DFT results

Formula & Space group & Theory & Distance to the next valence band [eV] \\
\hline
Sr6MgW4O18 & P1, No. 1 & r2SCAN+U & 1.97 \\
CsPbI2F & P4/mmm, No. 123 & r2SCAN+rVV10 & 1.41 \\
yttrium hydride oxide & R-3m, No. 166 & r2SCAN meta-GGA & 0.89 \\
Cu2In2TeS3 & C2, No. 5 & r2SCAN meta-GGA & 0.00 \\
RbAgB2Br8 & R-3, No. 148 & r2SCAN+rVV10 & 0.07 \\
C13H16Ru & P-1, No. 2 & r2SCAN+rVV10 & 0.00 \\
C18H26N4O10S2 & P-1, No. 2 & r2SCAN+rVV10 & 0.06 \\
Y6O5F8 & P21/c, No. 14 & r2SCAN meta-GGA & 0.00 \\
CaHfTeO6 & P-31c, No. 163 & r2SCAN meta-GGA & 0.00 \\
C10H9N3O2S & P-1, No. 2 & r2SCAN+rVV10 & 0.21 \\
tantalum pentoxide & C2/m, No. 12 & r2SCAN meta-GGA & 0.15 \\
CsWSbO6 & Ima2, No. 46 & r2SCAN meta-GGA & 0.03 \\
C10H10N4 & P21212, No. 18 & r2SCAN+rVV10 & 0.13 \\
KNaTeO4 & P21/m, No. 11 & r2SCAN meta-GGA & 0.00 \\
AgPdSbSe3 & P212121, No. 19 & r2SCAN+rVV10 & 0.00 \\
RbTlIBr & P4/mmm, No. 123 & r2SCAN+rVV10 & 1.08 \\
Cu2ZnSnSe2S2 & Fmm2, No. 42 & r2SCAN meta-GGA & 0.00 \\
RbNaAl2Br8 & R-3, No. 148 & r2SCAN+rVV10 & 0.00 \\
SrBi2Te4 & Cmcm, No. 63 & r2SCAN+rVV10 & 0.06 \\
Cs2Li2SiSe4 & P-1, No. 2 & r2SCAN+rVV10 & 0.05 \\
C16H40Br6Mg4O5 & I-4, No. 82 & r2SCAN+rVV10 & 0.00 \\
Li2HfZrO2N2 & P4/mmm & r2SCAN meta-GGA & 0.00 \\
C28H22Cl4N2Pt & P-1, No. 2 & r2SCAN+rVV10 & 0.03 \\
CuSiAsS & R3m, No. 160 & r2SCAN meta-GGA & 0.00 \\
Cs3Hf2P5S18 & Cc, No. 9 & r2SCAN+rVV10 & 0.00 \\
protactinium oxytribromide & C2/m, No. 12 & r2SCAN+rVV10 & 0.00 \\
strontium lutetium oxide & Cmcm, No. 63 & r2SCAN meta-GGA & 0.10 \\
Ag(C6H4N2)2(NO3) & C2, No. 5 & r2SCAN+rVV10 & 0.80 \\
AlSiS & R-3m, No. 166 & r2SCAN+rVV10 & 0.00 \\
TlErS2 & R-3m, No. 166 & r2SCAN+rVV10 & 1.02 \\
CsPb3Br7 & C2/m, No. 12 & r2SCAN+rVV10 & 0.01 \\
indium tantalate & Pbcn, No. 60 & r2SCAN meta-GGA & 0.00 \\